Formula & System & Functional & Remark & Quadrupole coupling C_Q of ¹⁷O [MHz] \\
\hline
amorphous multicomponent oxide with In, Ga and Zn cations in a mole ratio of 3:2:1 & O atom (bonded to 3 In and 1 Zn; 2.56 Å from the defect) at an O vacancy holding one H (charge +1; as H on metal; the missing O was bonded to 1 In, 1 Ga and 2 Zn; nearest metals Ga at 1.9 Å, Zn at 2.3 Å, In at 2.5 Å, Zn at 2.6 Å and Ga at 3.2 Å) & HSE06 on r²SCAN geometries & such values missed their lab check; a learned potential made the glass; includes a lasting rearrangement of the glass & -3.16 \\
amorphous indium gallium oxide with an atomic In:Ga ratio of 1:5 & O atom (bonded to 4 Ga at 1.92 to 2.10 Å), melt-quench model no. 7, without defects & HSE06 on r²SCAN geometries & such values missed their lab check; a learned potential made the glass & -2.98 \\
amorphous multicomponent oxide with In, Ga and Zn cations in a mole ratio of 1:4:1 & O atom (bonded to 2 Ga and 1 Zn at 1.83 to 1.97 Å), melt-quench model no. 5, without defects & HSE06 on r²SCAN geometries & such values missed their lab check; a learned potential made the glass & 4.94 \\
amorphous indium gallium oxide with an atomic In:Ga ratio of 2:1 & O atom (bonded to 3 In and 1 Ga; 3.09 Å from the defect) (the higher in coupling of 2 such) at an O vacancy holding one H (charge +1; as H on metal; the missing O was bonded to 2 In and 1 Ga; nearest metals Ga at 1.9 Å, In at 2.1 Å, In at 2.7 Å, In at 3.3 Å and In at 3.5 Å) & LAK on r²SCAN geometries & such values missed their lab check; a learned potential made the glass & 2.50 \\